Calculated properties

trigonal ZnMgO2 (space group P3m1) | WC | volume: 11.9 Å³/atom